Calculated properties

Sn₂MoHfSe₈ (No. 12), two-dimensional crystal, thickness 1 layer / r2SCAN+rVV10 (remark: not the ground state) / formation energy -0.59 eV per atom
La3InGa (Fmmm) / LAK (remark: doubtful: it includes the strain energy of another functional's geometry) / formation energy -0.55 eV per atom
NiSrBaF₆ (No. 156) / SCAN+rVV10 / formation energy -3.63 eV per atom
NiMoTi₄ (No. 123) / WC (remark: doubtful: it includes the strain energy of another functional's geometry) / formation energy -0.15 eV per atom
AlB₂N₂P (No. 119) / hybrid DFT (HSE06) / formation energy -0.67 eV per atom
Sn₂GeTeSe₃ (No. 8) / DFT (r2SCAN) / formation energy -0.24 eV per atom
LaScC (Pmmn) / PET-OMat-S (machine-learned potential) / formation energy -0.32 eV per atom
Co₉Y₂Lu (No. 166) / SevenNet-0 (machine-learned potential) / formation energy -0.20 eV per atom
Ni₃Ir₂Ru₅ (No. 156) / MACE-MPA-0 (machine-learned potential) / formation energy 0.04 eV per atom
Bi₂GaZr₃Hf₃ (No. 189) / DFT (PBEsol) / formation energy -0.45 eV per atom
ordered Zn₀.₅Cd₀.₅SnO₃ (No. 146) / AM05 (remark: doubtful: it includes the strain energy of another functional's geometry) / formation energy -1.42 eV per atom
InPd₂Th₂ (No. 127) / hybrid DFT (HSE06) (remark: doubtful: it includes the strain energy of another functional's geometry) / formation energy -0.96 eV per atom
In₃CuAu₂Y₂Ca (No. 38) / DFT (r2SCAN) / formation energy -0.74 eV per atom
Au₂MgSrGe₂ (No. 164) / TM (remark: doubtful: it includes the strain energy of another functional's geometry) / formation energy -0.49 eV per atom
Ti3Se2 (I4/mmm), sheet, 1 layer / mBEEF (remark: doubtful: it includes the strain energy of another functional's geometry) / formation energy -0.95 eV per atom
Sn4O3Se3Te2 (Pm) / DFT (r2SCAN) (remark: doubtful: it includes the strain energy of another functional's geometry) / formation energy -0.62 eV per atom